According to PBEsol, Pu₂Pt₂Pb in P4/mbm, no. 127 (remark: without LO-TO splitting) has a maximum zone-center phonon frequency (no LO-TO splitting) of 139 cm-1.
At the LDA level, ordered GaTe₀.₅S₀.₅ in P3̄m1, no. 164 (P3̄m1 chemical order, 0% hetero-pairs) shows a mean atomic volume of 25 Å^3/atom.
According to PBEsol, Pd3CoPtNi5 in Pm (+1.5% biaxial strain in the (001) plane) has a mean atomic volume of 12 Å^3/atom.
According to PET-OMat-S (machine-learned potential), Lu₂NiZnO₆ in C2/m, no. 12 has a lowest zone-centre optic mode frequency (negative when imaginary) of -74.86 cm-1.
According to PBEsol, Au₈Ge in I4/mmm, no. 139 (remark: without LO-TO splitting) has a maximum zone-center phonon frequency (no LO-TO splitting) of 127 cm-1.
According to OFR2, La3Au2 in I4/mmm has a mean atomic volume of 28 Å^3/atom.
According to r2SCAN, ZrNbSi₂Bi₂ in P4mm, no. 99 (uniaxial strain ∥ [001]: +1.2%) has an average transverse strain of -0.346 %.
At the LDA level, MgSn3O4 in P4mm shows a CBM effective mass of 0.49 m₀.
According to rVV10, Mn4Fe3Ni in I4/mmm has a bulk modulus B_0 of 193 GPa.
According to PBEsol, MgCdZn₄Te₆ in P3m1, no. 156 has a single-crystal elastic constant C33 of 88.48 GPa, a single-crystal elastic constant C44 of 14.67 GPa, a Poisson's ratio (Voigt–Reuss–Hill average) of 0.322, a longitudinal sound speed in the polycrystalline material of 3.602 km/s, a transverse sound velocity v_t of the polycrystalline aggregate of 1.844 km/s and a θ_D^el of 198.3 K.
According to rVV10, carbon diselenide in Cmce, no. 64 (at p = 0.5 GPa) has a bulk modulus B_0 of 13 GPa.
According to CAM-B3LYP, C₃H₃BrN₂O₃ in P2₁/m, no. 11 has a computed energy band gap of 7.3 eV.
According to r2SCAN, ordered Ti₀.₅Zr₀.₅O₂ in C2/m, no. 12 (uniaxial strain ∥ [001]: -1.5%) has a strong optical absorption onset E_onset at 10 μm⁻¹ of 3.838 eV, an optical reflectivity at a wavelength of 589 nm of 15.45 %, an optical constant n at 589 nm of 2.295, an extinction coefficient κ (λ = 589 nm) of 0.000, an optical constant n at 193 nm of 2.290 and an extinction coefficient κ (λ = 193 nm) of 1.128. Experimentally, Ti0.5Zr0.5O2 (Pbcn) has a refractive index of 2.2 (film, at 500 nm).
According to MS2, Pt₂Cu₃Al₅ in P4/mmm, no. 123 has a density of states within about 0.2 eV of the Fermi energy of 0.267 states/eV per atom.
According to LDA, CI3F3Si in C2/m (remark: doubtful: it includes the strain energy of another functional's geometry) has a formation energy from the elements of -1.2 eV/atom.
At the HSE06 level, distrontium iridium tetroxide in P4/mmm, no. 123 (-3% (100) biaxial strain) shows a computed energy band gap of 1.7 eV. When unstrained Sr2IrO4 (I41/acd) is measured, the optical gap is 0.3 eV (298 K, approximate value, optical conductivity).
According to r2SCAN, Mg3Y3Au2Cu in P-62m has a mean atomic volume of 22 Å^3/atom.
At the HISS level, HfZrSiP in P6̄m2, no. 187 shows a computed energy band gap of 0.0 eV.
According to r2SCAN, Sc4SeS2 in R-3m has a mean atomic volume of 20 Å^3/atom.
At the PBEsol level, Sc₅Hf₃As₈ in R3̄m, no. 166 (remark: without LO-TO splitting) shows a maximum zone-center phonon frequency (no LO-TO splitting) of 268 cm-1.
At the PET-OMat-S (machine-learned potential) level, Ba4CaTe5 in R-3m (+1.5% biaxial strain in the (0001) plane) shows a strain energy of 2.642 meV atom⁻¹ and an average in-plane stress (tensile positive) of 0.663 GPa.
At the SevenNet-0 (machine-learned potential) level, K₅CuO₂Te in P4/mmm, no. 123 shows a bulk modulus B_0 of 20 GPa.
At the PBEsol level, VHfCN in R3m, no. 160 (uniaxial strain ∥ [11̄00]: +0.75%) shows a density of states within about 0.2 eV of the Fermi energy of 0.445 states/eV per atom, an average Fermi velocity of 4.056 10⁵ m/s, a strain energy of 0.783 meV atom⁻¹ and a tension-positive uniaxial stress of 3.350 GPa.
At the PBEsol level, TiNiAl₄ in F222, no. 22 shows a lowest zone-centre optic mode frequency (negative when imaginary) of -32.70 cm-1.
At the HSE06@PBE level, a 2D slab of ordered Sb₂S₀.₅Se₀.₅Te₂ (uniaxially strained by -1% along a shortest lattice vector) shows a computed lowest direct bandgap of 1.225 eV.
According to PBEsol, RaSiCl6 in R-3 (remark: doubtful) has a m_h* (harmonic average over directions) of 2.208 m₀.
At the HISS level, Sc₄TiCd₅ in P4/mmm, no. 123 (+1% (110) biaxial strain) shows a computed energy band gap of 0.0 eV.
According to PET-OMAD-S (machine-learned potential), Cs2GeI4 in I4/mmm has a mean atomic volume of 45 Å^3/atom.
At the PBEsol level, copper aluminium ditelluride in I4̄2d, no. 122 (uniaxial strain ∥ [100]: -0.8%) shows a m_h* (harmonic average over directions) of 0.261 m₀, a strain energy of 0.257 meV atom⁻¹ and a tension-positive uniaxial stress of -0.360 GPa.
At the r2SCAN+D3(BJ) level, CuNCO in P2₁/m, no. 11 (-0.75% (001) biaxial strain) (remark: doubtful) shows a m_h* (harmonic average over directions) of 1.542 m₀.
At the HSE06 level, CaGeSeO₆ in P312, no. 149 shows a computed energy band gap of 5.0 eV.
According to r2SCAN, Lu2Mn2O3Se2 in I4/mmm (on the lattice of Lu2Fe2O3Se2) has a net magnetization of 1.1 μB per atom.